Within r²SCAN, NbO4Sr2 (space group I4/mmm, no. 139) (+2% [110] uniaxial strain) is found to have a lattice constant a of 4.033 Å, a lattice constant c of 12.64 Å, a density of 5.367 g/cm³, a mean distance to the nearest neighbour of 2.144 Å, a shortest distance from Sr to its first shell of neighbours of 2.417 Å and a longest distance from Sr to its first shell of neighbours of 2.417 Å. Within HSE06, ZnCd3Sb8 (space group P1) is found to have a formation energy of -0.09 eV per atom. Within vdW-DF3-opt2, H2ILa (space group P-3m1, no. 164) ([11-20], [0001] shear strain component = +3.6%) is found to have a calculated smallest direct gap of 2.590 eV. CdHg3Te6Zn2 (space group P3m1, no. 156) was studied in r2SCANh, where its calculated smallest direct gap equals 0.753 eV. Within SCAN, Ca2MgS3 (space group P-3m1, no. 164) is found to have a volume of 21.2 Å³ per atom. Within WC, As3Co4Ni4P (space group I4mm, no. 107) (remark: doubtful: it includes the strain energy of another functional's geometry) is found to have an energy of mixing from CoNiP and CoNiAs in the P4/nmm structure of 6.865 meV/atom. Within MACE-MPA-0 (machine-learned potential), AgAuPt2Zr8 (space group I4/mmm, no. 139) ((100) biaxial strain, ε_∥ = -2.4%, ε_⊥ = 0) (remark: without LO-TO splitting) is found to have a highest zone-center phonon of 233 cm⁻¹. ordered Ru5Si0.5Ge0.5 (space group C2/m, no. 12) was studied in PBEsol, where its density of states within about 0.4 eV of the Fermi level equals 1.044 states/eV per atom, its shear modulus (Hill average) equals 87.35 GPa, its Young's modulus (Hill average) equals 238.3 GPa, its highest zone-centre vibration of the computed cell equals 264.4 cm⁻¹, its Poisson's ratio (Hill average) equals 0.364 and its longitudinal speed of sound in a polycrystal equals 5.971 km/s. Within PET-OMAD-S (machine-learned potential), ordered YSi0.75Ge1.25 (space group C2, no. 5) is found to have a shear modulus (Hill average) of 24.36 GPa, a Young's modulus (Hill average) of 66.25 GPa, a highest zone-centre vibration of the computed cell of 339.4 cm⁻¹, an energy of mixing from YSi2 and YGe2 in the I41/amd structure of 14.83 meV/atom, a Poisson's ratio (Hill average) of 0.360 and a longitudinal speed of sound in a polycrystal of 4.502 km/s. Ba4Cd2PSb3 (space group Cm, no. 8) was studied in r²SCAN, where its lowest optical phonon at the zone centre (negative if imaginary) equals 38.86 cm⁻¹. ordered Mo0.25W0.75N (space group Amm2, no. 38) was studied in PBEsol, where its volume equals 10.0 Å³ per atom. Within r²SCAN, PdTi5 (space group Cmmm, no. 65) is found to have a density of states within about 0.2 eV of the Fermi level of 1.236 states/eV per atom. Within r2SCAN+D3(BJ)-ATM, Ba2CuFO2 (space group R-3m, no. 166) (+1% equibiaxial strain in (0001)) is found to have a lowest optical phonon at the zone centre (negative if imaginary) of 53.40 cm⁻¹, a mean electronic relative permittivity of 3.523, a long-wavelength refractive index (mean over directions) of 1.877 and a birefringence (extraordinary less ordinary index) of -0.128. Ga2Na2Se3Te (space group C2, no. 5) was studied in HSE06 (remark: without LO-TO splitting), where its highest zone-center phonon equals 249 cm⁻¹. Within rVV10, SSnTe (space group R-3m, no. 166) (lattice fixed to that of TiSTe) is found to have a lowest optical phonon at the zone centre (negative if imaginary) of 39.52 cm⁻¹. Within HISS, SiTa (space group I4_1md, no. 109) is found to have a lowest optical phonon at the zone centre (negative if imaginary) of 97.44 cm⁻¹. Within SevenNet-0 (machine-learned potential), Co4NbV3 (space group I4/mmm) (remark: without LO-TO splitting) is found to have a highest zone-center phonon of 234 cm⁻¹. Within LDA, Mg2Pb3S5 (space group R-3m, no. 166) (-2% [1-100] uniaxial strain) is found to have a volume of 21.5 Å³ per atom. CdHfO3 (space group R-3) (+2.4% biaxial strain in the (10-10) plane) was studied in AM05, where its calculated band gap equals 2.76 eV. BiS2Te (space group C2, no. 5) was studied in GW (G0W0 from PBEsol), where its calculated smallest direct gap equals 1.119 eV. ordered Sn0.25Ge0.125Si0.625 (space group Cmm2, no. 35) was studied in GFN1-xTB (tight binding), where its volume equals 23.6 Å³ per atom. Within GW (G0W0 from HSE06), BKO2 (space group C2/m, no. 12) is found to have a calculated band gap of 8.37 eV. Mg2SeTe3Zn2 (space group P-4m2, no. 115) ([100], [001] shear strain component = +1.5%) was studied in OFR2, where its calculated band gap equals 1.91 eV. AgAlO4Zn2 (space group I-42m, no. 121) was studied in r2SCAN+D4, where its formation energy equals -1.85 eV per atom.